First-principles data

Task: estimate the r²SCAN result for an In atom (bonded to 5 O; 3.14 Å from the defect) at interstitial H (charge -1; as a hydroxyl; nearest metals Zn at 2.4 Å, Zn at 2.5 Å, In at 2.9 Å, Zn at 3.0 Å and In at 3.1 Å) in non-crystalline In-Zn oxide of metal composition In:Zn = 1:2 (remark: not checked against measurements; a learned potential made the glass; it may ionize in a larger cell; metals trap two of the electrons, and in HSE06 such forms are almost never as stable as charge +1; includes a lasting rearrangement of the glass; without the cell's charged background, about 0.2 eV higher per unit of positive charge; with the core hole its sign may differ).
Answer: initial-state In 1s binding-energy shift (relative to its element's mean in the defect-free film) 0.12 eV and initial-state In 1s binding-energy shift (relative to the same atom without the defect) -0.11 eV

Q: What does HSE06 on r2SCAN geometries give for a primary Sb recoil in GaSb (F-43m) (bonded to 4 Ga, 144-atom cell at 0 K, kicked along [0.32 -0.48 1], 26° from pointing at a bonded neighbour, on a line that passes 1.2 Å from the Ga atom 2.4 Å ahead, one trajectory after a recoil of 11.9 eV) (remark: not checked against measurements)?
A: The potential energy over the perfect crystal's (at the trajectory's highest frame) is 10.03 eV.

Q: What does r2SCAN on HSE06 geometries give for Sc on Zr's site next to Ta on Zr's site in monoclinic ZrO2 (P21/c) (charge -1, spin 1/2, about C1 symmetry, nucleus: O with 1 Ta at 2.02 Å and 2 Zr at 2.09 to 2.15 Å, 2.02 Å from the atom with the most spin)?
A: The quadrupole coupling eQVzz/h of ¹⁷O is -1.39 MHz and the net spin on the atom (in its Voronoi cell) is 0.027 electrons.

Task: estimate the r²SCAN result for cleavage along the (111) plane of HfN (Fm-3m) (cut between atomic planes 1.31 Å apart, with N outermost on one side and Hf on the other) (remark: r2SCAN probably overstates the clean faces' magnetism).
Answer: traction (at a rigid opening of 0.15 Å) 24.5 GPa, traction (at a rigid opening of 0.3 Å) 40.9 GPa, traction (at a rigid opening of 0.45 Å) 50.7 GPa, traction (at a rigid opening of 0.6 Å) 55.4 GPa, traction (at a rigid opening of 0.72 Å) 56.5 GPa and traction (at a rigid opening of 0.8 Å) 56.2 GPa

Q: What does rev-vdW-DF2 give for a 4-layer stack of InSe in AbbA BccB CbbC BaaB stacking (sites lettered from the bottom, anions in capitals) (remark: not checked against measurements; sensitive to the choice of valence shells)?
A: The interlayer binding energy (per interface) is 15.75 meV/Å².

Q: What does r2SCAN+rVV10 give for an orthorhombic (Pca2_1) Hf0.5Zr0.5O2(001) ferroelectric capacitor with Cr(110) electrodes at zero bias (8 cation planes thick, ordered alloy, bcc Cr strained to fit the film, abrupt single-domain model, polarization counted from cubic fluorite, at the interface that the polarization points toward) (remark: not checked against measurements; the electrode is strained by up to 5.4%)?
A: The areal density of contacts from the film's Hf to the electrode's Cr is 18.9 per nm², the shortest length of contacts from the film's Hf to the electrode's Cr is 2.69 Å and the mean length of contacts from the film's Hf to the electrode's Cr is 3.16 Å.

Q: What does HSE06 + a hydrogenic model with r2SCAN's band mass give for Er on Cd's site in wurtzite CdSe (P63mc) (remark: spin-orbit coupling matters here, and is left out; this method missed its lab check; 4f levels left out)?
A: The transition level above valence band (+1/0) is 1.57 eV and the transition level below conduction band (+1/0) is 0.02 eV.

Q: What does PBEsol give for Cu diffusion along the coincidence interface of Rh(111) with Ti-terminated TiN(111) (matched at 16:13 surface cells, rotated by 13.9°, TiN strained by -0.4% and -0.4%) (remark: the same calculation in r2SCAN missed its lab check; an idealized interface; metastable, as the host can rebuild around the defect)?
A: The activation energy including any defect formation (along [-101]) is 3.58 eV, the activation energy including any defect formation (along [1-21]) is 3.58 eV, the activation energy in the easiest direction minus the bulk's is -0.21 eV and the activation energy in the easiest direction minus the bulk's, plus the segregation energy is -0.39 eV.

Task: estimate the binary-encounter-Bethe (BEB) theory on G0W0 levels//ωB97X-D3(BJ) result for gaseous ZnMe(OSiH3) (name: methyl(siloxo)zinc) (remark: this method missed its lab check).
Answer: peak total electron-impact ionization cross section 11.6 Å²

Task: estimate the RPBE on r2SCAN geometries result for an Ti atom dissolved interstitially in amorphous Ru50Zr50 (relaxed from the largest voids, mean over sites) (remark: not checked against measurements; a learned potential made the glass).
Answer: solution energy (against bulk Ti) -0.09 eV

Task: estimate the r²SCAN result for an In atom (bonded to 5 O and 1 H; to 6 O without the defect; 1.86 Å from the defect) at an O vacancy holding one H (charge -1; as H on metal; the missing O was bonded to 1 In and 2 Ga; nearest metals Ga at 1.3 Å, Ga at 2.0 Å, In at 2.2 Å, Ga at 3.5 Å and Ga at 3.6 Å) in non-crystalline In-Ga oxide of metal composition In:Ga = 1:5 (remark: such values missed their lab check, which had only other elements; a learned potential made the glass; metals trap two of the electrons, and in HSE06 such forms are almost never as stable as charge +1).
Answer: quadrupole coupling C_Q of ¹¹⁵In 250 MHz and field-gradient asymmetry η 0.73

Q: What does HSE06 on r2SCAN geometries give for an In atom (bonded to 6 O; 3.55 Å from the defect) at an O vacancy holding two H (charge 0; as two H on metals; the missing O was bonded to 2 In and 2 Zn; nearest metals Zn at 2.0 Å, In at 2.1 Å, Zn at 2.5 Å, In at 2.7 Å and In at 3.4 Å) in non-crystalline In-Zn oxide of metal composition In:Zn = 1:1 (remark: such values missed their lab check, which had only other elements; a learned potential made the glass; the structure isn't a minimum in HSE06)?
A: The quadrupole coupling C_Q of ¹¹⁵In is -112 MHz.

Task: estimate the PBEsol on HSE06 geometries result for palladium substituting for silicon (Pd_Si) in zinc blende Si0.5Ge0.5 (an ordered alloy, charge +1, spin 1/2, about C3v symmetry) (remark: sensitive to the k-mesh).
Answer: net spin on all the Ge atoms 0.52 electrons, net spin on all the Pd atoms 0.17 electrons and net spin on all the Si atoms 0.31 electrons

Task: estimate the transition-state theory on RPBE//r2SCAN+rVV10 result for the reaction Ti(NMe2)3* → Ti(NMe2)2* + NMe2* (further dissociation; following Ti(NMe2)4 → Ti(NMe2)3* + NMe2*; the grafted Ti is bonded to three Al of the surface) on clean Al(111) (1.10 nm² cell) (remark: not checked against measurements; a structure isn't fully relaxed).
Answer: log10 of the rate constant of crossing the barrier in s⁻¹ (100 °C) 3.1, log10 of the rate constant of crossing the barrier in s⁻¹ (200 °C) 5.1, log10 of the rate constant of crossing the barrier in s⁻¹ (300 °C) 6.4 and log10 of the rate constant of crossing the barrier in s⁻¹ (400 °C) 7.3

Task: estimate the r2SCAN on HSE06 geometries result for rhenium substituting for silicon (Re_Si) in quartz (SiO2) (P3_221) (charge +2, spin 1/2, about C2 symmetry, nucleus: Re with 4 O at 1.77 Å, part of the defect and with the most spin).
Answer: net spin on the atom (in its Voronoi cell) 0.637 electrons

Task: estimate the RPBE ΔSCF on r2SCAN+rVV10 geometries result for an N atom (in C6H18N3Ti; bonded to 2 H and Ti) of the adsorbed product of the step N-Ti(NEtMe)3* + NH3 → N-Ti(NH2)(NEtMe)2* + HNEtMe (earlier: Ti(NEtMe)4 binds at N-H and loses NEtMe as HNEtMe) on TiN(111), with a full layer of NH in the places of the next N (coverage 1.08 per nm²) (remark: not checked against measurements; an idealized termination; the product may have lower forms; the hole is probably overscreened in this small cell).
Answer: core-level N 1s binding-energy shift (relative to N bonded to 3 H in gaseous NH3, after adding the adsorbate-free surface's work function) -5.56 eV

Task: estimate the HSE06 result for N_i near the SiO2/Si3N4 interface (1.2 Å into the amorphous SiO2 from interface 1, bonded to 1 N at charge +3, bonded to 3 Si at charge -3) (remark: one site in one model; shallow levels aren't counted; includes a wider rearrangement of the stack; its rebonding leaves an atom further out short of a bond; the defect moves or rebonds away from this site; its depth differs with its charge).
Answer: stable charge with the Fermi level at the VBM of amorphous Si3N4 2 e and stable charge with the Fermi level at the CBM of amorphous Si3N4 -3 e

Q: What does (RPA+rSE)@PBEsol//r2SCAN+rVV10 give for the reaction 1/2 Cl2(g) → Cl(surface) on initially bare GaN(10-10), after adsorbing 6.1 Cl per nm² (0.99 nm² cell) (remark: not checked against measurements; a rebuilt layer, which a real surface needn't reach)?
A: The mean reaction energy (from zero up to this coverage) is -1.48 eV.

Q: What does PBEsol on HSE06 geometries give for manganese substituting for titanium (Mn_Ti) in anatase (TiO2) (charge 0, spin 3/2, about D2d symmetry, nucleus: Ti with 6 O at 1.91 to 1.99 Å, 3.02 Å from the atom with the most spin, mean of 4 alike) (remark: not checked against measurements)?
A: The quadrupole coupling eQVzz/h of ⁴⁷Ti is 7.84 MHz.

Q: What does PBEsol give for wurtzite-structure GaN containing 8.33 at.% magnesium and 8.33 at.% silicon relative to total cations ((0001) film at +2% biaxial strain, one quasi-random Ga40Mg4Si4N48 cell) (remark: not checked against measurements)?
A: The longitudinal sound speed along c at open circuit is 7.78 km/s.

Task: estimate the r²SCAN result for a pair made of a boron monovacancy and carbon substituting for arsenic (V_B–C_As) in cubic BAs (charge 0, C3v symmetry) (remark: another spin is lower in r2SCAN).
Answer: mean distance from C to 3 B neighbours (for the defect's C, 64-site cell, one k-point) 1.622 Å and net spin moment 2 μB

Task: estimate the PBEsol with a finer k-mesh on r2SCAN+rVV10 geometries result for (001)-oriented polar orthorhombic HfO2 (space group Pca2_1) between short-circuited tungsten-terminated WN(0001) electrodes (8 cation planes thick, NiAs-type WN strained to fit the film, abrupt single-domain model, polarization counted from cubic fluorite) (remark: the same calculation in r2SCAN+rVV10 missed its lab check; the electrode is strained by up to 6.7%; includes any change in the interface's bonding).
Answer: change in the electron barrier on polarization switching (pointing away from the electrode minus toward it) -0.50 eV

Task: estimate the HSE06 on r2SCAN geometries result for an O atom (bonded to 4 Zn; 3.69 Å from the defect) at an O vacancy with one H 2.6 Å away (charge -1; as H on metal; the missing O was bonded to 1 Ga and 2 Zn; the metals nearest to the vacant site are Zn at 1.4 Å, Zn at 1.5 Å, Zn at 1.8 Å, Ga at 2.5 Å and Zn at 2.9 Å) in amorphous Ga-Zn oxide (Ga:Zn = 1:5) (remark: such values missed their lab check; a learned potential made the glass; it may ionize in a larger cell; metals trap two of the electrons, and in HSE06 such forms are almost never as stable as charge +1).
Answer: quadrupole coupling C_Q of ¹⁷O 2.18 MHz

Task: estimate the harmonic transition-state theory on r2SCAN+rVV10//rev-vdW-DF2 result for the reaction Mo(PhMe)2* → Mo(cyclo[C(CH2)CHCHCHCHCH])(PhMe)* + H* on Mo(110) precovered with 9.1 CO per nm² (1.75 nm² cell) (remark: the same calculation in rev-vdW-DF2 missed its lab check on clean surfaces' barriers; any barrier to entering the layer is left out; may be too fast, as any rise to the separated fragments isn't counted).
Answer: log10 of the reaction probability per collision from the gas (300 °C, if the layer doesn't block it) 0.0

Task: estimate the r²SCAN result for an O atom (bonded to 1 In, 1 Ga and 1 Zn; 3.09 Å from the defect) at an O vacancy holding one H (charge -1; as H on metal; the missing O was bonded to 2 Ga and 1 Zn; nearest metals Ga at 1.4 Å, Zn at 1.9 Å, Ga at 2.3 Å, Ga at 3.0 Å and Zn at 3.4 Å) in InGaZnO4 in the amorphous state (remark: such values missed their lab check; a learned potential made the glass; it may ionize in a larger cell; metals trap two of the electrons, and in HSE06 such forms are almost never as stable as charge +1).
Answer: quadrupole coupling C_Q of ¹⁷O 3.92 MHz and field-gradient asymmetry η 0.41

Task: estimate the r2SCAN+rVV10 result for a perovskite BaZrO3 supercell of 8 formula units with 1 Ba vacancy and 1 O vacancy (lowest arrangement found, stress-free, space group Amm2, pseudocubic axes a ≤ b ≤ c) (remark: this method missed its lab check).
Answer: soft-mode frequency along a 202 cm-1, soft-mode frequency along b 202 cm-1, soft-mode frequency along c 100 cm-1, soft-mode share of the ionic permittivity along a 0.16, soft-mode share of the ionic permittivity along b 0.16 and soft-mode share of the ionic permittivity along c 0.21

Q: What does r2SCAN+rVV10 give for the reaction O-H* + InMe2(dmp) → O-InMe(dmp)* + CH4 (first ligand exchange; dmp = 3-dimethylaminopropyl) on hydroxylated wurtzite ZnO(0001) (5.6 bridging OH nm⁻²) (1.08 nm² cell) (remark: not checked against measurements; the polar slab has an unscreened field)?
A: The adsorption energy before reaction (negative if bound) is -1.07 eV, the reaction energy (from the separated reactants to the separated products) is -1.73 eV, the reaction energy (from the separated reactants to the separated products, at the best site found) is -1.93 eV, the reaction energy (from the separated reactants to the adsorbed products, before desorption) is -2.00 eV and the desorption energy of the gaseous product is 0.26 eV.

Task: estimate the HSE06 result for mercury substituting for tin (Hg_Sn) in cassiterite (SnO2) (charge -1, spin 1/2, about C2h symmetry, nucleus: Sn with 6 O at 2.03 to 2.08 Å, 3.74 Å from the atom with the most spin, mean of 4 alike) (remark: rough, as it's sensitive to the k-mesh; the isotropic part lacks core polarization).
Answer: isotropic ¹¹⁹Sn hyperfine coupling a 39.6 MHz and axial ¹¹⁹Sn hyperfine coupling b (A∥ = a + 2b) -4.38 MHz

Q: What does r2SCAN+rVV10 give for the reaction Si-O + NH3 → Si-NH2 + H-O of one molecule with one Si-O bond in amorphous HfSiO4 (at one 1.62 Å bond picked as typical, with the attacked Si bonded to 4 O, and the leaving O to 2 Si at an angle of 138° to the bond, at the transition state) (remark: a learned potential made the glass; other bonds change too)?
A: The imaginary wavenumber with the rest of the glass held still is 415 cm-1, the distance from the attacked Si to the leaving O is 2.00 Å, the distance from the attacked Si to the molecule's N is 1.85 Å, the distance from the molecule's N to the transferred H is 1.43 Å and the distance from the leaving O to the transferred H is 1.09 Å.

Q: What does DD-RSH-CAM give for a ruthenium interstitial defect (Ru_i) in ordered Ga0.5Al0.5Sb (P-4m2) (an ordered alloy) (remark: a lower state may be missing; a charge may not be stable; this method missed its lab check)?
A: The highest stable charge is 1 e and the lowest stable charge is 0.00 e.

Task: estimate the harmonic transition-state theory on r2SCAN+rVV10//rev-vdW-DF2 result for the SiHCl3* → SiCl3* + H* step on Si-terminated t-WSi2(112) at a CH3 precoverage of 4.8 nm⁻² (1.24 nm² cell) (remark: the same calculation in rev-vdW-DF2 missed its lab check on clean surfaces' barriers; the layer rearranges into a higher form than its reference, and a lower one may exist; may be too fast, as any rise to the separated fragments isn't counted).
Answer: log10 of the forward rate constant in s⁻¹ (200 °C) -4.7, log10 of the forward rate constant in s⁻¹ (300 °C) -1.8, log10 of the forward rate constant in s⁻¹ (400 °C) 0.3 and log10 of the reaction probability per collision from the gas (300 °C, if the layer doesn't block it) -15.5

Q: What does HSE06 give for a pair made of a hydrogen interstitial defect and a silicon-on-nitrogen antisite defect (H_i–Si_N) in β-Si3N4 (on the N site with 3 Si neighbours at a mean 1.74 Å, net spin 0 μB at charge +2 and 1 μB at charge +1, in a metastable form at charge +2) (remark: one charge is never the lowest (negative U); the pair isn't bound at some charges; such energies were too low in their lab check)?
A: The vertical emission energy if radiative (electron capture at charge +2) is 2.56 eV, the vertical photoionization energy (electron release from charge +1) is 5.67 eV, the vertical emission energy if radiative (hole capture at charge +1) is 0.10 eV and the vertical photoionization energy (hole release from charge +2) is 3.21 eV.